When the point defect In_Te in hexagonal gallium telluride (1 out of 16) is calculated with r²SCAN+rVV10 (remark: doubtful: it includes the strain energy of another functional's geometry), the substitution energy is 2.3 eV.

When the point defect Fe_Pt in orthorhombic Ni₃PtCo₃Mn (space group Pmm2) (1 out of 4) is calculated with r²SCAN, the substitution energy is 0.0 eV.

We ran LDA on the point defect Fe_Tc in alpha-technetium trichloride (1 out of 6) (remark: doubtful: it includes the strain energy of another functional's geometry) and found that its substitution energy is 2.4 eV.

We ran r²SCAN+SOC on the point defect Bi_Sn in tetragonal SnCu₂MgTe₄ (space group I4̄2m) (1 out of 4) and found that its substitution energy is 0.9 eV.

When the point defect Bi_Sn (site 2 of 4) in monoclinic Sn₂S₃Te (space group Pm) (1 out of 8) is calculated with MS-PBEl (remark: doubtful: it includes the strain energy of another functional's geometry), the substitution energy is 0.9 eV.

We ran WC on the point defect I_S (site 3 of 3) in orthorhombic Cu₂SiS₃ (space group Fdd2) (1 out of 12) (remark: doubtful: it includes the strain energy of another functional's geometry) and found that its substitution energy is 2.1 eV.

We ran r²SCAN+rVV10 on the point defect Br_Te (site 4 of 4) in trigonal Sn₄AsTe₇ (space group P3̄m1) (1 out of 21) and found that its substitution energy is -0.9 eV.

We ran PBEsol on the point defect Mn_Cu (6-fold site) in AuBe5-type Cu₅Gd (1 out of 20) and found that its substitution energy is 0.8 eV.

When the point defect Cl_O (next to 1 Mg and 3 Mo) in orthorhombic Mo₂MgO₅ (space group Cmcm) (1 out of 30) is calculated with BEEF-vdW (remark: doubtful: it includes the strain energy of another functional's geometry), the substitution energy is 1.8 eV.

When the point defect Mn_Ru in hexagonal GaRuMg₂ (space group P6₃/mmc) (1 out of 8) is calculated with PBEsol (remark: doubtful), the substitution energy is 1.3 eV.

We ran BEEF-vdW on Ti substituting for Nb in Nb3In (space group Pm-3n) (1 in 24) (remark: doubtful: it includes the strain energy of another functional's geometry) and found that its substitution energy is -0.2 eV.

We ran PBEsol on P substituting for Se (next to 4 Rh) in MnRh5Se8 (space group I-4m2) (1 in 16) and found that its substitution energy is -0.1 eV.

When the point defect F_S in monoclinic AgHS (space group C2/m) (1 out of 16) is calculated with HSE06 (remark: doubtful: it includes the strain energy of another functional's geometry), the substitution energy is -0.6 eV.

When the point defect Ba_Cs in triclinic Cd₂CaCs₂Te₄ (space group P1̄) (1 out of 8) is calculated with MACE-MPA-0 (machine-learned potential), the substitution energy is -0.5 eV.

We ran PBEsol on O substituting for N (site 2 of 3) in Sc4In3N7 (space group R3) (1 in 14) and found that its substitution energy is -2.1 eV.

When the point defect Pb_Ga (next to 2 Ga, 3 Hf and 4 Zr) in monoclinic Ga₂ZrHf (space group Cc) (1 out of 16) is calculated with BEEF-vdW (remark: doubtful: it includes the strain energy of another functional's geometry), the substitution energy is 1.6 eV.

We ran optB88-vdW on the point defect As_Fe (site 2 of 2) in 6H-FeBaO₃ (1 out of 6) (remark: doubtful: it includes the strain energy of another functional's geometry) and found that its substitution energy is 1.1 eV.

When the point defect Sr_Ba in orthorhombic CoBaSi₂ (space group Pmmn) (1 out of 8) is calculated with optB88-vdW (remark: doubtful: it includes the strain energy of another functional's geometry), the substitution energy is 0.0 eV.

We ran rev-vdW-DF2 on the point defect Bi_Te (site 2 of 2) in monoclinic Pt₃SSe₃Te₂ (space group Cm) (1 out of 12) (remark: doubtful: it includes the strain energy of another functional's geometry) and found that its substitution energy is 0.2 eV.

When the point defect Ag_In in monoclinic indium disilicate (space group C2/m) (1 out of 6) is calculated with r²SCAN+rVV10, the substitution energy is 5.9 eV.

We ran r²SCAN on the point defect Ca_Sr (12-fold site) in monoclinic Sn₂Zn₂Sr₃ (space group C2/m) (1 out of 15) and found that its substitution energy is 0.2 eV.

When the point defect W_Zr (site 2 of 3) in trigonal Zr₃Hf₅C₈ (space group P3m1) (1 out of 9) is calculated with PBEsol, the substitution energy is 1.9 eV.

We ran PBEsol on the point defect In_Ga in B2 GaCo (1 out of 16) and found that its substitution energy is 1.3 eV.

We ran r²SCAN on Sb substituting for Ir in NbIr3 (space group Pm-3m) (1 in 24) and found that its substitution energy is 2.0 eV.